[PBE] fcc Au, (001)-plane biaxial strain: +4.5%, cell clamped out of plane: density of states within about 0.2 eV of the Fermi level = 0.308 states/eV per atom, mean Fermi velocity = 13.00 10⁵ m/s, energy relative to the unstrained cell = 52.90 meV/atom, mean in-plane stress, positive in tension = 9.194 GPa
[r2SCAN+D3(BJ)] GeSi3C6 (space group No. 8), +1.2% (010) biaxial strain: density of states within about 0.2 eV of the Fermi level = 0.121 states/eV per atom
[PBE] CdO (space group No. 225), under an applied pressure of 6 GPa (remark: doubtful): density of states within about 0.2 eV of the Fermi level = 0.039 states/eV per atom
[vdW-DF-cx] CaCuP (space group No. 194), +1% (0001) biaxial strain: density of states within about 0.2 eV of the Fermi level = 0.116 states/eV per atom
[PBEsol] hexagonal close-packed La: density of states within about 0.2 eV of the Fermi level = 1.841 states/eV per atom, mean Fermi velocity = 3.763 10⁵ m/s
[PBE] NiPd5Br2, 2D sheet: density of states within about 0.2 eV of the Fermi level = 1.640 states/eV per atom, spin polarisation near the Fermi level = -55.26 %, largest spin moment on one atom = 1.184 μB
[PBE] T′-phase Pr2CuO4, under an applied pressure of 2.5 GPa: density of states within about 0.2 eV of the Fermi level = 1.708 states/eV per atom, spin polarisation near the Fermi level = 95.50 %, largest spin moment on one atom = 1.703 μB [expt.: Pr2CuO4 (I4/mmm) at ambient pressure: ordered moment = 0.4 μB (for Cu, neutron scattering)]
[LDA] Hg2Sn (space group No. 225): density of states within about 0.2 eV of the Fermi level = 0.344 states/eV per atom, mean Fermi velocity = 11.07 10⁵ m/s, elastic constant C11 = 53.42 GPa, elastic constant C12 = 51.26 GPa, elastic constant C44 = -2.27 GPa
[PBEsol] Ag4InBi (space group P-6m2): density of states within about 0.2 eV of the Fermi level = 0.299 states/eV per atom
[r2SCAN] Hf5C3Si2 (space group No. 12), under an applied pressure of 3 GPa: density of states within about 0.2 eV of the Fermi level = 0.244 states/eV per atom
[r2SCAN] NiAg (space group No. 166), under an applied pressure of 1.5 GPa (remark: doubtful): density of states within about 0.2 eV of the Fermi level = 0.877 states/eV per atom, spin polarisation near the Fermi level = -60.95 %
[PBE] CaPbRu2O6 (space group No. 44), using the SrPbRu2O6 cell parameters: density of states within about 0.2 eV of the Fermi level = 0.590 states/eV per atom, spin polarisation near the Fermi level = -37.67 %, largest spin moment on one atom = 1.234 μB
[LDA] IrRuCo2 (space group No. 123): density of states within about 0.2 eV of the Fermi level = 1.465 states/eV per atom, mean Fermi velocity = 3.606 10⁵ m/s, spin polarisation near the Fermi level = 5.29 %, largest spin moment on one atom = 0.630 μB
[PBE] TiTaMo4 (space group No. 38): density of states within about 0.2 eV of the Fermi level = 0.651 states/eV per atom
[PW91] IrPt3GeSi3 (space group No. 6): density of states within about 0.2 eV of the Fermi level = 0.260 states/eV per atom
[PBE] WMo3N2 (space group No. 44), -1.5% (001) biaxial strain: density of states within about 0.2 eV of the Fermi level = 0.519 states/eV per atom, energy relative to the unstrained cell = 8.322 meV/atom, mean in-plane stress, positive in tension = -7.776 GPa
[PBE] AgAu3Cu2Sn2 (space group No. 6), (001)-plane biaxial strain: +3%, cell clamped out of plane: density of states within about 0.2 eV of the Fermi level = 0.327 states/eV per atom, energy relative to the unstrained cell = 18.66 meV/atom, mean in-plane stress, positive in tension = 5.038 GPa
[PBE] Sr2FeCuO6 (space group No. 225): density of states within about 0.2 eV of the Fermi level = 0.428 states/eV per atom, spin polarisation near the Fermi level = -36.63 %, largest spin moment on one atom = 2.374 μB
[PBE+D3(BJ)] SbNbS4 (space group No. 187), -1% (0001) biaxial strain: density of states within about 0.2 eV of the Fermi level = 0.612 states/eV per atom
[PW91] MoReSe4 (space group No. 187): density of states within about 0.2 eV of the Fermi level = 0.546 states/eV per atom, spin polarisation near the Fermi level = 20.45 %, largest spin moment on one atom = 0.442 μB
[r2SCAN] Ta2NbMoP4 (space group No. 156): density of states within about 0.2 eV of the Fermi level = 0.299 states/eV per atom
[LDA] Ta2NbCN2 (space group No. 6), -1.5% (100) biaxial strain: density of states within about 0.2 eV of the Fermi level = 0.226 states/eV per atom
[PBE] AgIn (space group No. 123), (001)-plane biaxial strain: +3.6%, cell clamped out of plane: density of states within about 0.2 eV of the Fermi level = 0.385 states/eV per atom, mean Fermi velocity = 11.60 10⁵ m/s, energy relative to the unstrained cell = 20.77 meV/atom, mean in-plane stress, positive in tension = 3.576 GPa
[PBEsol] hcp Ag: density of states within about 0.2 eV of the Fermi level = 0.290 states/eV per atom, shear modulus (Hill average) = 35.43 GPa, Young's modulus (Hill average) = 96.53 GPa, elastic constant C11 = 165.0 GPa, elastic constant C12 = 101.2 GPa, elastic constant C13 = 80.61 GPa [expt.: Ag (Fm-3m): shear modulus = 27 GPa (isotropic), Young's modulus = 82.7 GPa (293 K, isotropic aggregate)]
[r2SCAN] YNi2B2C (space group No. 139), +2% (001) biaxial strain: density of states within about 0.2 eV of the Fermi level = 0.419 states/eV per atom
[r2SCAN+SOC] In4N2PSb (space group Cm): density of states within about 0.2 eV of the Fermi level = 0.153 states/eV per atom
[r2SCAN] Ti4MoN5 (space group No. 166), ε_[0001] = -3%, uniaxial: density of states within about 0.2 eV of the Fermi level = 0.424 states/eV per atom
[PBEsol] Cd3Se2Te (space group No. 71): density of states within about 0.2 eV of the Fermi level = 0.240 states/eV per atom
[PBE] TaW3Ag (space group No. 8), under an applied pressure of 5 GPa: density of states within about 0.2 eV of the Fermi level = 0.632 states/eV per atom
[LDA] CdIn2GeO6 (space group No. 187): density of states within about 0.2 eV of the Fermi level = 0.088 states/eV per atom
[PBEsol] alpha-Al, ε_[111] = -2%, uniaxial: density of states within about 0.2 eV of the Fermi level = 0.388 states/eV per atom, mean Fermi velocity = 14.71 10⁵ m/s, energy relative to the unstrained cell = 1.975 meV/atom, uniaxial stress, positive in tension = -2.317 GPa
[PBEsol] Ta2GeO2, 2D sheet: density of states within about 0.2 eV of the Fermi level = 0.582 states/eV per atom